At the r2SCAN with a full core hole level, an O atom (neighbours Ga at 1.80 Å (which has 4 O), Ga at 1.92 Å (5 O), In at 2.05 Å (6 O); 3.41 Å from the defect) at an O vacancy (charge +2; the missing O was bonded to 2 Ga and 1 Zn; nearest metals Ga at 2.3 Å, Zn at 2.6 Å, Ga at 3.0 Å, Ga at 3.4 Å and Zn at 3.4 Å) in amorphous InGaZnO4 (remark: such values missed their lab check; a learned potential made the glass) shows an O K-edge NEXAFS onset shift referenced to the same atom without the defect of -0.17 eV and a change in oxygen K-edge X-ray absorption centroid energy from that of the same atom without the defect of 0.04 eV. According to r2SCAN with half a core hole, an O atom (neighbours In at 2.19 Å (which has 4 O), In at 2.20 Å (5 O), In at 2.21 Å (6 O), In at 2.24 Å (5 O); 2.76 Å from the defect) at an O vacancy (charge 0; the missing O was bonded to 2 In and 1 Ga; nearest metals Ga at 1.7 Å, In at 1.9 Å, In at 2.0 Å, Ga at 3.7 Å and In at 3.7 Å) in amorphous In-Ga oxide (In:Ga = 1:1) (remark: such values missed their lab check; a learned potential made the glass; the structure isn't a minimum in HSE06) has an O K-edge NEXAFS onset shift referenced to the same atom without the defect of -0.59 eV and a change in oxygen K-edge X-ray absorption centroid energy from that of the same atom without the defect of -0.25 eV. According to r2SCAN with a full core hole, an O atom (neighbours Zn at 1.95 Å (which has 4 O), Zn at 1.96 Å (4 O), Zn at 2.05 Å (4 O), In at 2.23 Å (6 O); 2.9 Å from the defect) at an O vacancy (charge +2; the missing O was bonded to 2 In and 2 Zn; nearest metals In at 2.0 Å, Zn at 2.3 Å, Zn at 2.3 Å, In at 3.0 Å and Zn at 3.4 Å) in amorphous In-Ga-Zn-O (In:Ga:Zn = 3:1:1) (remark: such values missed their lab check; a learned potential made the glass; includes a lasting rearrangement of the glass) has an O K-edge NEXAFS onset shift referenced to the same atom without the defect of 0.29 eV and a change in oxygen K-edge X-ray absorption centroid energy from that of the same atom without the defect of 0.13 eV. According to LAK with a full core hole on r2SCAN geometries, an O atom (neighbours Zn at 1.97 Å (which has 4 O), Zn at 2.00 Å (4 O), In at 2.03 Å (5 O); 2.81 Å from the defect) at an O vacancy (charge 0; the missing O was bonded to 1 In, 2 Ga and 1 Zn; nearest metals Ga at 1.6 Å, Ga at 1.7 Å, Zn at 1.8 Å, In at 2.8 Å and Ga at 3.2 Å) in amorphous In-Ga-Zn-O (In:Ga:Zn = 1:3:6) (remark: such values missed their lab check; a learned potential made the glass) has an O K-edge NEXAFS onset shift referenced to the same atom without the defect of -0.42 eV and a change in oxygen K-edge X-ray absorption centroid energy from that of the same atom without the defect of -0.22 eV. At the r2SCAN with a full core hole level, an O atom (neighbours Ga at 1.88 Å (which has 4 O), Ga at 1.91 Å (4 O), In at 2.19 Å (5 O), In at 2.55 Å (6 O); 2.25 Å from the defect) at an O vacancy (charge +2; the missing O was bonded to 4 In and 1 Ga; nearest metals Ga at 2.2 Å, In at 2.2 Å, In at 2.4 Å, In at 2.5 Å and In at 2.6 Å) in amorphous In-Ga oxide (In:Ga = 3:1) (remark: such values missed their lab check; a learned potential made the glass; includes a lasting rearrangement of the glass) shows an O K-edge NEXAFS onset shift referenced to the same atom without the defect of 0.26 eV and a change in oxygen K-edge X-ray absorption centroid energy from that of the same atom without the defect of -0.21 eV. According to r2SCAN with half a core hole, an O atom (of a hydroxyl; neighbours Zn at 2.00 Å (which has 4 O), Zn at 2.03 Å (4 O), Zn at 2.08 Å (6 O); H at 1.002 Å; 1.0 Å from the defect) at interstitial H (charge +1; as a hydroxyl; nearest metals Zn at 2.4 Å, Zn at 2.4 Å, Zn at 2.5 Å, Zn at 2.7 Å and Zn at 2.8 Å) in amorphous In-Ga-Zn oxide (In:Ga:Zn = 1:1:4) (remark: such values missed their lab check; a learned potential made the glass) has an O K-edge NEXAFS onset shift referenced to the same atom without the defect of 1.85 eV and a change in oxygen K-edge X-ray absorption centroid energy from that of the same atom without the defect of 1.65 eV. At the LAK with a full core hole on r2SCAN geometries level, an O atom (neighbours Ga at 1.85 Å (which has 4 O), In at 2.08 Å (5 O), In at 2.19 Å (4 O); 3.57 Å from the defect) at an O vacancy (charge 0; the missing O was bonded to 1 In, 1 Ga and 2 Zn; nearest metals Zn at 1.6 Å, In at 1.9 Å, Zn at 2.3 Å, Ga at 2.5 Å and Zn at 3.2 Å) in amorphous In-Ga-Zn-O (In:Ga:Zn = 1:1:2) (remark: such values missed their lab check; a learned potential made the glass; it may ionize in a larger cell; includes a lasting rearrangement of the glass) shows an O K-edge NEXAFS onset shift referenced to the same atom without the defect of -0.67 eV and a change in oxygen K-edge X-ray absorption centroid energy from that of the same atom without the defect of 0.02 eV. At the r2SCAN with half a core hole level, an O atom (neighbours Ga at 1.82 Å (which has 4 O), Ga at 1.91 Å (5 O), Ga at 1.93 Å (5 O); 2.64 Å from the defect) at an O vacancy (charge +2; the missing O was bonded to 3 Ga; nearest metals Ga at 2.6 Å, Ga at 2.8 Å, Ga at 2.8 Å, Ga at 3.0 Å and Ga at 3.2 Å) in amorphous Ga2O3 (remark: such values missed their lab check; a learned potential made the glass) shows an O K-edge NEXAFS onset shift referenced to the same atom without the defect of -0.43 eV and a change in oxygen K-edge X-ray absorption centroid energy from that of the same atom without the defect of -0.40 eV.